Q: What does PBEsol+D3(BJ)-ATM give for AuV (No. 11)?
A: The calculated E_gap is 0.00 eV.

Q: What does vdW-DF-cx give for a neutral zinc vacancy defect (next to 4 Ga and 8 Pd) in GaZn2Pd4Mg (No. 123) (cell size N_atoms = 32)?
A: The density of electronic states g(E) within roughly 0.4 eV on either side of the Fermi level is 0.287 states/eV per atom.

Q: What does vdW-DF-cx give for In3Pt2Ca3 (No. 189)?
A: The density of electronic states g(E) within roughly 0.2 eV on either side of the Fermi level is 0.556 states/eV per atom.

Q: What does HSE06 give for the (100) surface of CsK2AsO4 (I-42m) (12.7 Å film)?
A: The calculated direct band gap is 4.437 eV.

Task: estimate the PBEsol result for Co substituting for Fe (14-fold site) in Fe3GaAl2 (P4/mmm) (1 in 12) (remark: doubtful: the average over energy may be far from the value at the Fermi level itself, and can even change the other way).
Answer: DOS spin polarization near EF -55.20 %

Task: estimate the optB88-vdW result for Ba2Ca2P2O (I4/mmm).
Answer: K0 53 GPa

Task: estimate the vdW-DF-C09 result for a neutral oxygen vacancy defect (site 2 of 8) in ZnCdGeO4 (No. 8) (vs. pure elements, 28 atoms/cell) (remark: doubtful: it includes the strain energy of another functional's geometry).
Answer: formation energy 3.37 eV

Q: What does PBEsol give for the (100) facet of CoRuCaSi2 (No. 119) (film thickness 6.0 Å)?
A: The vacuum work function is 4.26 eV.

Q: What does OFR2 give for a slab model of the (10-10) surface of VMoC2 (around 10 angstroms thick, outermost carbon swapped out for germanium)?
A: The calculated E_gap is 0.00 eV.

Q: What does TASK give for a slab model of the (100) surface of Ba2OHI (about 12 Å thick, orientation given in the ordered crystal's axes, with lead in place of the outermost barium)?
A: The calculated E_gap is 3.99 eV.

Task: estimate the r2SCAN result for RbLi2AsCl6 (R-3).
Answer: cell volume per atom 27.4 Å3/atom

Task: estimate the HSE06 result for CuPtCo (No. 99) (remark: doubtful: it includes the strain energy of another functional's geometry).
Answer: enthalpy of formation -0.15 eV/atom

Q: What does rVV10 give for a sheet of ScSb3Se4Te2 (Pm) (2 layers)?
A: The cleavage energy Ecl is 0.51 J/m².

Q: What does OFR2 give for neutral antisite cobalt on the aluminum sublattice (9-fold site) in Al5Co (No. 140) (24-atom supercell, Co-rich conditions) (remark: doubtful: it includes the strain energy of another functional's geometry)?
A: The formation energy is 0.13 eV.

Q: What does AM05 give for V2Nb2N5 (No. 8) (remark: doubtful: it includes the strain energy of another functional's geometry)?
A: The enthalpy of formation is -1.29 eV/atom.

Q: What does PBEsol give for the (001) facet of NiPd2RuGe2 (No. 137) (film thickness 12.7 Å)?
A: The vacuum work function is 4.78 eV.

Task: estimate the HSE06 result for AuRbSeS2 (No. 15).
Answer: calculated E_gap 2.63 eV

Measurements on Pd3Fe (Pm-3m) find a saturation moment per atom of 1.1 μB (Cu3Au type, polycrystal, atomically ordered, extrapolated to 0 K, magnetisation).
Task: estimate the PBEsol result for L12 Pd3Fe.
Answer: net magnetic moment μ 1.08 μB per atom

Task: estimate the r²SCAN+rVV10 result for Ge4Si3 (No. 8).
Answer: calculated maximum bandgap in the neighbourhood of the Fermi energy 0.680 eV and calculated ε(lowest unoccupied) − ε(highest occupied) 0.680 eV

Task: estimate the HSE06 result for the (010) surface of Cs2Ge3Te5 (C2/m) (4.3 Å film).
Answer: ionization energy 4.57 eV

Q: What does PBEsol give for Zr6Al2InN3 (Cmcm)?
A: The enthalpy of formation is -1.22 eV/atom.

Q: What does r2SCAN give for the (010) facet of AlCu2Pt (No. 12) (film thickness 8.3 Å)?
A: The E_surf is 1.91 J/m².

Q: What does HSE06 give for the (100) facet of ZnCd2Te3 (No. 5) (film thickness 20.2 Å)?
A: The ionization energy is 5.74 eV.

Task: estimate the r2SCAN result for neutral antisite antimony on the aluminum sublattice in BiAl2SbO8 (No. 65) (cell size N_atoms = 24) (remark: doubtful).
Answer: calculated maximum bandgap in the neighbourhood of the Fermi energy 0.780 eV